{"compound": "rhombohedral AlF₃", "system": "Nb substitutional on Al", "method": "r2SCAN", "QTAIM charge of the Nb atom with the defect in the +2 charge state [e]": 3.23, "QTAIM charge of the Nb atom with the defect in the +1 charge state [e]": 2.80, "QTAIM charge of the Nb atom with the defect in the 0 charge state [e]": 2.28, "QTAIM charge of the Nb atom with the defect in the -1 charge state [e]": 1.66}